Simulation summary

the reaction HBr* → Br* + H* on Si-terminated NbSi₂(10-12) precovered with 6.5 Br per nm² (1.53 nm² cell) was studied in rev-vdW-DF2 (remark: the surface itself rearranges), where its dTS(Br-H), breaking bond equals 1.53 Å, its absolute value of the transition-state imaginary frequency, frozen slab equals 400 cm⁻¹, its net adsorbate charge at the transition state from Bader analysis equals -0.11 e and its zero-point vibrational energy correction to the forward reaction barrier equals -0.06 eV.